DFT results

| Crystal | Theory | Remark | Energy penalty for substitutional occupancy by N relative to its most stable state there [eV] | Interstitial nitrogen energy relative to the most stable nitrogen state there [eV] |
|---|---|---|---|---|
| N diffusion in the Σ9 symmetric tilt grain boundary of fcc Rh with (114) boundary plane and [1-10] tilt axis | DFT-PBEsol | the same calculation in r2SCAN missed its lab check | 1.58 | 0.00 |